Computed values

Compound & Space group & Case & Theory & Remark & Result \\
\hline
Cr4NiGaS8 & I-4m2, tetragonal & - & PBEsol+DMFT & - & largest lasting moment of a d shell in the paramagnet 2.974 μB; largest instantaneous moment of a d shell 3.226 μB \\
dicalcium manganate (Ca2MnO4) & Pbam, orthorhombic & (010) slab, 9.2 Å film & HSE06 hybrid DFT & - & electron affinity 2.6 eV \\
Mg4Pd2GaAl & P-6m2, hexagonal & substitutional gold impurity at the palladium site (AuPd) (next to 3 Al and 8 Mg), 1 in 8 & HSE03 & doubtful & density of states within about 0.4 eV of the Fermi level 0.231 states/eV per atom \\
Rb4Zn2PbSn & Amm2, orthorhombic & neutral rubidium vacancy (VRb) (site 1 of 2), 32-atom cell, from the pure elements & r2SCAN meta-GGA & - & formation energy 1.1 eV \\
Mo2GaC MAX phase & P63/mmc, hexagonal & substitutional cobalt impurity at the gallium site (CoGa), 1 in 8 & r2SCAN meta-GGA & - & density of states within about 0.4 eV of the Fermi level 0.583 states/eV per atom; spin polarisation near the Fermi level -9.45 %; net spin moment of the cell 2.752 μB; largest spin moment on one atom 2.045 μB \\
Pb3Sn2S2Te3 & Cm & (010) surface, 6.5 Å film & HSE06 hybrid DFT & - & electron affinity 3.8 eV \\
PdNiGe & P31m, trigonal & - & HSE06 hybrid DFT & - & density of states within about 0.4 eV of the Fermi level 0.204 states/eV per atom \\
Ti2TaBi & P4/mmm, tetragonal & (110) slab, 9.8 Å film & r2SCAN meta-GGA & - & computed band gap 0.0 eV \\